- hydroxylated α-Al2O3(0001) surface with 15.3 bridging OH groups per nm², surface O atom (bonded to H and 2 Al, and to Ga of the adsorbate; donating 2 H bonds to O; 0.1 Å above the adsorbate-free surface's top heavy atom) beside the adsorbed product of the step O-H* + GaEt3 → O-GaEt2* + C2H6, 0.73 nm⁻² coverage: r2SCAN on r2SCAN+rVV10 geometries (remark: the product may have lower forms) initial-state Bader charge of O (no core hole) -1.48 e, Bader atomic charge q(O) in the core-hole final state, hole charge counted -0.93 e
- hydroxylated monoclinic HfO2(001) surface (7.6 bridging OH/nm²), surface O atom (bonded to 2 Hf, and to Hf of the adsorbate; 0.1 Å below the adsorbate-free surface's top heavy atom; O-Hf 2.07 to 2.14 Å, O-adsorbate Hf 2.02 Å; one of 2 alike) beside the adsorbed product of the step O-H* + (O)2Hf(NEtMe)2* → (O)3Hf(NEtMe)* + HNEtMe (earlier: Hf(NEtMe)4 binds at O-H and loses NEtMe as HNEtMe, then the grafted group loses NEtMe as HNEtMe to another O-H), 0.95 nm⁻² coverage: r2SCAN on r2SCAN+rVV10 geometries (remark: the product may have lower forms) initial-state Bader charge of O (no core hole) -1.28 e, Bader atomic charge q(O) in the core-hole final state, hole charge counted -0.78 e, difference between the highest and lowest initial-state O 1s shifts of like atoms 0.18 eV
- amorphous SiO2 (OSiMe3: 2.1 nm⁻², OH: 2.1 nm⁻²), O atom (in O3; bonded to 2 O) of reacted O3 (turned into CH3O3 (with CH3 from the slab, on Si)), 0.69 nm⁻² coverage: r2SCAN on r2SCAN+rVV10 geometries (remark: one small patch, and a learned potential made the glass; the surface is metastable, as it has a lower form; other products may be lower; less sure, as electrons probably drifted into a level that the hole pulls down) Bader atomic charge q(O) in the core-hole final state, hole charge counted 0.03 e, increase in the adsorbate's Bader electron population with the core hole (an overestimate of the charge transfer) 0.40
- HZO (HfZrO4) in Pc, Sr replacing Hf, defect with net charge 0 in the polar orthorhombic polymorph, (001) planes occupied alternately by hafnium and zirconium: r2SCAN Bader effective charge of an individual O atom at a distance of 2.3 Å from the defect center -1.32 e, 3-atom average of the O net atomic charge (Bader) at 2.4 Å from the defect center -1.32 e, Bader effective charge of an individual O atom at a distance of 2.5 Å from the defect center -1.34 e, Bader charge on a single O atom at 2.6 Å from the defect centre, the lower of 2 distinct values there -1.32 e, q_Bader(O) for one atom 2.6 Å from the defect center (higher of 2 distinct values at this distance) -0.74 e, Bader effective charge of an individual O atom at a distance of 2.9 Å from the defect center -1.33 e
- hydroxylated (0001) surface of hexagonal La2O3 with 10.0 OH groups per nm², surface O atom (bonded to 2 La, and to Ta of the adsorbate; 0.2 Å above the adsorbate-free surface's top heavy atom) beside the adsorbed product of the step O-H* + TaCl5 → O-TaCl4* + HCl, 0.83 nm⁻² coverage: r2SCAN on r2SCAN+rVV10 geometries (remark: one of several forms of this termination; the surface is metastable, as it has a lower form; the product may have lower forms; a little less sure, as it converged slowly) Bader atomic charge q(O) in the core-hole final state, hole charge counted -0.64 e
- fluorinated anatase TiO2 (101), terminal F density 5.2 nm⁻², bridging F density 5.2 nm⁻², O atom (bonded to H and C, and to Ti of the surface; donating an H bond to F) of intact adsorbed iPrOH, 0.86 nm⁻² coverage: r2SCAN on r2SCAN+rVV10 geometries initial-state Bader charge of O (no core hole) -1.17 e, Bader atomic charge q(O) in the core-hole final state, hole charge counted -0.84 e, increase in the adsorbate's Bader electron population with the core hole (an overestimate of the charge transfer) 0.20
- hydroxylated monoclinic ZrO2(-111) surface (4.5 bridging OH/nm²), surface O atom (bonded to H and Zr, and to Si of the adsorbate; 0.1 Å above the adsorbate-free surface's top heavy atom) beside intact adsorbed Si2H6, 0.75 nm⁻² coverage: r2SCAN on r2SCAN+rVV10 geometries (remark: a bond of the surface opens) initial-state Bader charge of O (no core hole) -1.43 e, Bader atomic charge q(O) in the core-hole final state, hole charge counted -0.89 e